Simulation summary

Crystal, Case, Theory, Remark, Result
hydrogen-terminated silicon (110) with one Si-H bond per top-layer atom, "etch step (*Si)(*SiH)2SiH + H2O(g) → (*Si)(*SiH)SiH(OH) + *SiH2 (H2O breaking the Si-Si chain bond), simulation cell of 1.25 nm²", RPBE//r2SCAN+rVV10, not checked against measurements, adsorption energy before reaction (negative if bound) 0.05 eV; reaction energy (from the separated reactants to the product) 0.80 eV
otherwise H-covered Si0.5Ge0.5(001)-2×1, "reaction SiH2Cl2(g) → SiH2Cl* + Cl* (dissociative adsorption) at the two atoms of one dimer (bare Si and bare Si), 2.46 nm² cell", rev-vdW-DF2//r2SCAN+rVV10, not checked against measurements; one random arrangement of the alloy, adsorption energy before reaction (negative if bound) -0.39 eV; reaction energy (from the separated reactants to the product) -2.15 eV
OH-terminated amorphous Ta2O5 (4.7 OH/nm²), "reaction O-H* + Ti(OiPr)4 → O-Ti(OiPr)3* + iPrOH (first ligand exchange), A = 1.27 nm² per surface cell", RPBE//r2SCAN+rVV10, not checked against measurements; one patch of a glass that a learned potential made, "adsorption energy before reaction (negative if bound) 0.05 eV; reaction energy (from the separated reactants to the separated products) 0.13 eV; reaction energy (from the separated reactants to the separated products, at the best site found) 0.23 eV; reaction energy (from the separated reactants to the adsorbed products, before desorption) 0.29 eV; desorption energy of the gaseous product -0.16 eV"
low-cristobalite SiO2(101) with 4.9 single silanol groups per square nanometre, "reaction O-GaEt2* + NH3 → O-GaEt(NH2)* + C2H6 (co-reactant's ligand exchange; following O-H* + GaEt3 → O-GaEt2* + C2H6; the grafted Ga is bonded to one O and one OH of the surface), A = 1.63 nm² per surface cell", ωB97M-V//r2SCAN+rVV10 with a CCSD(T) cluster correction, not checked against measurements, "adsorption energy before reaction (negative if bound) -0.99 eV; reaction energy (from the separated reactants to the separated products) -0.32 eV; reaction energy (from the separated reactants to the adsorbed products, before desorption) -0.64 eV; desorption energy of the gaseous product 0.32 eV"
hydrogen-terminated germanium (110) with one Ge-H bond per top-layer atom, "etch step (*Ge)(*GeH)GeF2 + HF(g) → (*Ge)GeF3 + *GeH2 (HF breaking the Ge-Ge chain bond; once the site has reacted with 1 HF), simulation cell of 1.36 nm²", HSE06-D3(BJ)//r2SCAN+rVV10, not checked against measurements, adsorption energy before reaction (negative if bound) -0.33 eV; reaction energy (from the separated reactants to the product) 0.20 eV
β-Si3N4(0001) surface with 6.0 NH2/nm² and 6.0 NH/nm², "reaction N-SiH(NMe2)2* + N2H4 → N-SiH(NMe2)(NHNH2)* + HNMe2 (co-reactant's ligand exchange; following N-H* + SiH(NMe2)3 → N-SiH(NMe2)2* + HNMe2; the grafted Si is bonded to one NH of the surface), A = 1.50 nm² per surface cell", ωB97M-V//r2SCAN+rVV10 with a CCSD(T) cluster correction, not checked against measurements, "adsorption energy before reaction (negative if bound) -0.50 eV; reaction energy (from the separated reactants to the separated products) 0.19 eV; reaction energy (from the separated reactants to the adsorbed products, before desorption) -0.22 eV; desorption energy of the gaseous product 0.41 eV"
bare amorphous InGaZnO4, "etch step CH3F(g) → CH3 (on 1 O) + F (on 1 In and 1 Zn) (CH3F breaking its C-F bond), 1.16 nm² cell", HSE06-D3(BJ)//r2SCAN+rVV10, not checked against measurements; one patch of a glass that a learned potential made, adsorption energy before reaction (negative if bound) -0.75 eV; reaction energy (from the separated reactants to the product) -0.40 eV
"hydroxylated m-ZrO2(001), OH_br density = 7.5 nm⁻² (br = bridging)", "reaction O-H* + Ti(OiPr)4 → O-Ti(OiPr)3* + iPrOH (first ligand exchange), A = 1.07 nm² per surface cell", rev-vdW-DF2//r2SCAN+rVV10, not checked against measurements, "adsorption energy before reaction (negative if bound) -1.93 eV; reaction energy (from the separated reactants to the separated products) -0.80 eV; reaction energy (from the separated reactants to the separated products, at the best site found) -1.92 eV; reaction energy (from the separated reactants to the adsorbed products, before desorption) -1.81 eV; desorption energy of the gaseous product 1.01 eV"
clean InP(110), "reaction Mg(C5H5)2(g) → MgC5H5* + C5H5* (dissociative adsorption; MgC5H5 goes to the P atom and C5H5 to the In atom) at two bonded surface atoms (bare In and bare P), 1.47 nm² cell", ωB97M-V//r2SCAN+rVV10, not checked against measurements, adsorption energy before reaction (negative if bound) -1.29 eV; reaction energy (from the separated reactants to the product) -0.87 eV
"fluorinated alpha-Al2O3(0001), 10.2 F/nm²", "ligand transfer F* + AlCl(CH3)2 → CH3* + AlFCl(CH3), which hands CH3 to a top Al atom (originally bonded to 2 O and 2 F), surface area of 1.37 nm² per cell", HSE06-D3(BJ)//r2SCAN+rVV10, not checked against measurements; the starting site has a lower form, "adsorption energy before reaction (negative if bound) -1.68 eV; reaction energy (from the separated reactants to the separated products) -0.31 eV; reaction energy (from the separated reactants to the adsorbed products, before desorption) -1.44 eV; desorption energy of the gaseous product 1.13 eV"
otherwise H-covered 4H-SiC(11-20), "reaction H(g) + NH2* → NH* + H2(g) (abstraction by a radical) at a surface Si atom, H* on an C next to the site, 1.07 nm² cell", RPBE//r2SCAN+rVV10, not checked against measurements, "adsorption energy before reaction (negative if bound) 0.09 eV; reaction energy (from the separated reactants to the separated products) 0.01 eV; reaction energy (from the separated reactants to the adsorbed products, before desorption) 0.03 eV; desorption energy of the gaseous product -0.02 eV"
clean anatase TiO2(101) surface, "etch step PF3(g) → F (on 1 Ti) + PF2 (on 1 O and 1 Ti) (PF3 breaking its P-F bond), simulation cell of 1.16 nm²", RPBE//r2SCAN+rVV10, not checked against measurements, adsorption energy before reaction (negative if bound) 0.13 eV; reaction energy (from the separated reactants to the product) -0.14 eV
bare monoclinic HfO2(-111), "reaction AlMe3 → AlMe2* + Me* (dissociative adsorption), 1.31 nm² cell", HSE06-D3(BJ)//r2SCAN+rVV10, not checked against measurements, adsorption energy before reaction (negative if bound) -2.49 eV; reaction energy (from the separated reactants to the product) -2.32 eV
clean Ge(001)-(2×1), "reaction SiH4(g) → SiH3* + H* (dissociative adsorption; SiH3 goes to the Ge atom and H to the Ga atom) at the two atoms of one dimer (bare Ge and bare Ga), A = 2.56 nm² per surface cell", r2SCAN+rVV10, not checked against measurements, adsorption energy before reaction (negative if bound) -0.32 eV; reaction energy (from the separated reactants to the product) -0.98 eV
"Si0.75Ge0.25 (001) 2x1, clean, fully strained to Si, in-plane strain −1.0%", "reaction AsH3(g) → AsH2* + H* (dissociative adsorption) at the two atoms of one dimer (bare Si and bare Si), A = 2.36 nm² per surface cell", r2SCAN+rVV10, not checked against measurements; one random arrangement of the alloy, adsorption energy before reaction (negative if bound) -1.00 eV; reaction energy (from the separated reactants to the product) -2.45 eV
bare Cu2O(111) facet, "reaction HfCl4 → HfCl3* + Cl* (dissociative adsorption), A = 1.24 nm² per surface cell", r2SCAN+rVV10, not checked against measurements; the reference surface relaxed to a lower form, adsorption energy before reaction (negative if bound) -3.33 eV; reaction energy (from the separated reactants to the product) -3.31 eV